First-principles data

r2SCAN+D3(BJ) gives a sheet of ScSbSe2Te (Cm) (1 layer) a cleavage energy of 0.36 J m-2.
optB88-vdW gives Hg3Zn2Te5 (C2) an E_form of -0.23 eV/atom.
HSE06 gives Pt substituting for Cr in K2LiCrF6 (Fm-3m) (1 in 4) a calculated largest gap near EF of 2.865 eV, a calculated E_LUMO − E_HOMO of 2.865 eV, a net spin magnetic moment per cell of 10 μB and a maximum local spin moment of 2.857 μB.
vdW-DF-cx gives the (10-10) surface plane of hexagonal Au7Cu2 (#189) (13.3 Å film) (remark: doubtful: it includes the strain energy of another functional's geometry) a surface energy σ of 1.58 J m-2.
r2SCAN predicts that tetragonal Ag2BBaSe4 (#121) has a mean density of states in a window of roughly ±0.4 eV centred on EF of 0.338 states/eV per atom.
SevenNet-l3i5 (machine-learned potential) gives the (11-20) surface plane of trigonal Cl6IrMgRb (#149) (9.4 Å film) a surface energy σ of 0.27 J m-2.
PBEsol gives PdAuCu2In4Sn8 (C2/m) an E_form of -0.04 eV/atom.
PBEsol+DMFT predicts that tetragonal HfMn3Ta2 (#123) has a maximum long-time d-shell magnetic moment in the paramagnetic phase of 0.223 μB, a maximum short-time (τ = 0) d-shell moment of 1.808 μB and a QP mass enhancement of 1.326.
HSE06 gives the (010) surface plane of orthorhombic Fe2Pt3 (#43) (6.5 Å film) a magnetic moment of 1.56 μB/atom.
LDA gives Zn at the Si position (ZnSi) (site 4 of 5) in trigonal CSi (#156) (1 in 20) (remark: doubtful: the moment doesn't fit the electron count, so bands are partly filled on this k-mesh) a net spin magnetic moment per cell of 0.615 μB and a maximum local spin moment of 0.115 μB.
r2SCAN gives monoclinic As3Sr (#12) a mean density of states in a window of roughly ±0.4 eV centred on EF of 0.089 states/eV per atom.
r2SCAN gives tetragonal LaNiSc2 (#123) a calculated band gap of 0.00 eV.
MVS gives the (001) surface of Al5S8 (F-43m) (14.7 Å film) a mean density of states in a window of roughly ±0.2 eV centred on EF of 0.371 states/eV per atom.
rev-vdW-DF2 gives the (010) surface plane of orthorhombic Pd2Si2Zr (#36) (16.8 Å film) a work function Φ of 4.52 eV.
LDA gives monoclinic Co2Fe3Ga (#12) (remark: doubtful: it includes the strain energy of another functional's geometry) a formation energy referenced to the C2/m phases of Co5Ga and Fe5Ga of 14.66 meV atom⁻¹.
r2SCAN+D3(BJ) gives the (001) surface plane of orthorhombic NSc2Zn (#63) (6.6 Å film) a work function Φ of 3.47 eV.
PBEsol predicts that a neutral missing Zn atom (VZn) in tetragonal Fe2Hf2Zn (#127) (30-atom cell) has a mean density of states in a window of roughly ±0.4 eV centred on EF of 0.988 states/eV per atom, a spin polarization around the Fermi energy of -2.35 %, a net spin magnetic moment per cell of 1.102 μB and a maximum local spin moment of 0.191 μB.
vdW-DF-cx gives Cd at the Sn position (CdSn) in hexagonal Ca3CoIn3Sn2 (#189) (1 in 6) a mean density of states in a window of roughly ±0.4 eV centred on EF of 0.592 states/eV per atom.
HSE06 gives the (100) surface plane of tetragonal As4BeSn2Zn (#82) (5.7 Å film) a calculated smallest direct gap of 1.334 eV.
r2SCAN gives the (010) surface of ZrIr6Al5 (Cmmm) (18.8 Å film) a mean density of states in a window of roughly ±0.2 eV centred on EF of 0.414 states/eV per atom.
optB88-vdW+SOC predicts that C at the N position (CN) in tetragonal BeCa2N2 (#139) (1 in 10) (remark: doubtful: the moment doesn't fit the electron count, so bands are partly filled on this k-mesh) has a calculated largest gap near EF of 0.764 eV and a calculated E_LUMO − E_HOMO of 0.000 eV.
r2SCAN gives tetragonal NbO4Sc (#88) (remark: doubtful: it includes the strain energy of another functional's geometry) an E_form of -3.38 eV/atom.
PET-MAD-S 1.6 (machine-learned potential) gives Fr2TaOCl5 (I4mm) a bulk modulus of 15 GPa.
PBEsol predicts that the (010) surface plane of orthorhombic Ba2O5RbTa (#71) (12.9 Å film) has an ionization energy of 4.72 eV.